First-principles data

compound & space group & case & functional & remark & result \\
\hline
Ga$_{5}$P$_{3}$As$_{2}$ & #44 & - & DFT-PBEsol & - & hole mass (harmonic mean over directions) 0.168 m_e; shear modulus (Hill average) 48.98 GPa; Young's modulus (Hill average) 121.6 GPa; Poisson's ratio (Hill average) 0.241; Vickers hardness (empirical estimate) 7.396 GPa \\
NbNO & #12 & - & DFT (LDA) & doubtful & hole mass (harmonic mean over directions) 1.220 m_e \\
ScTeI & #59 & two-dimensional crystal, 1 layer & rVV10 & - & hole mass (harmonic mean over directions) 0.244 m_e \\
CsMgAgS$_{2}$ & #67 & - & DFT-PBEsol & doubtful & hole mass (harmonic mean over directions) 0.563 m_e \\